DFT results

atom of oxygen bound to the Si-terminated (112) face of tetragonal WSi2 already covered with 16.9 extra silicon atoms per square nanometer, 1.24 nm² surface supercell
functional: rev-vdW-DF2
remark: the surface itself rearranges; the layer rearranges into a lower form than its reference; the layer has a lower arrangement that the search missed
shortest bond from adsorbate O to surface Si: 1.69 Å